Simulation summary

crystal & case & functional & remark & increase in infrared intensity per cell (equivalent single line of the same height) [km/mol] \\
\hline
Si(100)-(2×1), with one H on each dimer atom & gain peak (mostly the antisymmetric deformation of CH3 bonded to Si) in the infrared difference spectrum (after less before, reacting groups only, field normal to the surface, 20 cm-1 line width) of the step Si-H* + SiMe3Cl → Si-SiMe3* + HCl, 1.2 nm² cell & r²SCAN+rVV10 & not checked against measurements; this method's intensities are noisy on Si and Ge, and weak ones by twofold or more; the product may have lower forms & 3.5 \\